Calculated properties

DFT (r2SCAN) run on Ta2NbC3 (No. 71) finished: formation energy = -0.72 eV atom⁻¹
r2SCAN+rVV10 run on Al2NP (R3m) finished: formation energy = -0.85 eV atom⁻¹
DFT-LDA run on Sc3Ga2N5 (No. 139) finished: formation energy = -1.46 eV atom⁻¹
MACE-MPA-0 (machine-learned potential) run on PtFe5 (No. 65) finished: formation energy = -0.04 eV atom⁻¹
r2SCAN+rVV10 run on BiGaSb2Te6 (No. 160) (remark: doubtful: it includes the strain energy of another functional's geometry) finished: formation energy = -0.17 eV atom⁻¹
PBEsol+D3(BJ) run on Zn2C (No. 58) (remark: doubtful: it includes the strain energy of another functional's geometry) finished: formation energy = 0.66 eV atom⁻¹
SevenNet-0 (machine-learned potential) run on CuMgSe2 (No. 187) (remark: doubtful: it includes the strain energy of another functional's geometry) finished: formation energy = -0.51 eV atom⁻¹
DFT (PBE) run on BaHfInSi2 (No. 65) finished: formation energy = -0.24 eV atom⁻¹
PET-OMat-S (machine-learned potential) run on HgCd2SeTe2 (No. 119) finished: formation energy = -0.40 eV atom⁻¹
MS2 run on Ba2ZnReO6 (No. 225) (remark: doubtful: it includes the strain energy of another functional's geometry) finished: formation energy = -2.26 eV atom⁻¹
DFT (r2SCAN) run on FeIn2S4 (Fd-3m), spins ferromagnetic (remark: doubtful: it includes the strain energy of another functional's geometry) finished: formation energy = -0.67 eV atom⁻¹
DFT (PBE) run on Sr3HfTi2O9 (No. 123) finished: formation energy = -3.22 eV atom⁻¹
DFT (r2SCAN) run on NbNiAl2 (No. 119) finished: formation energy = -0.28 eV atom⁻¹
DFT (PBE) run on AgIn2Sn (No. 160) (remark: doubtful: it includes the strain energy of another functional's geometry) finished: formation energy = 0.10 eV atom⁻¹
DFT (PBEsol) run on hafnium monosilicide (No. 221) finished: formation energy = -0.32 eV atom⁻¹; vs measured: HfSi (Pnma): formation enthalpy = -0.737 eV/atom (298 K)
revTPSS run on Pt4VSi3 (No. 6) (remark: doubtful: it includes the strain energy of another functional's geometry) finished: formation energy = -0.52 eV atom⁻¹
DFT (PBE) run on In4Ga3P2As5 (No. 160) finished: formation energy = -0.24 eV atom⁻¹
PET-OMAD-S (machine-learned potential) run on Ga3AlBi4 (R3m) finished: formation energy = 0.07 eV atom⁻¹
DFT-LDA run on α-cristobalite silicon(IV) oxide finished: formation energy = -3.14 eV atom⁻¹; vs measured: formation enthalpy = -909 kJ/mol, or -3.14 eV/atom (α-cristobalite, 298 K)
DFT (PBEsol) run on BaZrS2F2 (No. 99) finished: formation energy = -2.50 eV atom⁻¹
DFT (PBEsol) run on TaZrCu (No. 107) finished: formation energy = 0.03 eV atom⁻¹
DFT (PBEsol) run on MnFeCo3Ni3 (No. 99) finished: formation energy = 0.00 eV atom⁻¹
DFT-LDA run on PbGeSi2O8 (No. 5) (remark: doubtful: it includes the strain energy of another functional's geometry) finished: formation energy = -2.14 eV atom⁻¹
DFT (PBE) run on W3Ta3Co7 (No. 160) (remark: doubtful: it includes the strain energy of another functional's geometry) finished: formation energy = -0.14 eV atom⁻¹
DFT (PBEsol) run on W2SeS3, freestanding sheet finished: formation energy = -0.86 eV atom⁻¹
DFT (PBEsol) run on SnSiO4 (No. 4) finished: formation energy = -2.08 eV atom⁻¹
r2SCAN+rVV10 run on ScPbPBr2 (No. 187) finished: formation energy = -0.85 eV atom⁻¹
DFT (PBEsol) run on Fe6PtNi (P4/mmm) finished: formation energy = 0.01 eV atom⁻¹
DFT (r2SCAN) run on Cr3NiSb4 (No. 164) finished: formation energy = -0.15 eV atom⁻¹
DFT (PBE) run on Fe2Co3Ni (No. 156) finished: formation energy = 0.04 eV atom⁻¹
DFT (PBEsol) run on YLuF6 (No. 10) finished: formation energy = -4.05 eV atom⁻¹
DFT-LDA run on Sn3Se2S4 (P-1) (remark: doubtful: it includes the strain energy of another functional's geometry) finished: formation energy = -0.45 eV atom⁻¹